DFT results

compound; symmetry; method; result
Ba₃PbS; R3̄; GGA-PBE; ΔEf -1.02 eV atom⁻¹
TaNF; P2₁/c; r²SCAN; calculated smallest valence-to-conduction band separation at the same k-point 0.39 eV